{"compound": "gallium arsenide", "space_group": "F-43m, No. 216", "system": "compression ∥ [111], all other σij = 0", "method": "r²SCAN", "remark": "past the first instability in r2SCAN", "d(Ga–As) of the most stretched bond at compressive strain εc = 20% [Å]": 2.471, "d(Ga–As) of the most stretched bond at compressive strain εc = 22% [Å]": 2.486, "d(Ga–As) of the most stretched bond at compressive strain εc = 24% [Å]": 2.510}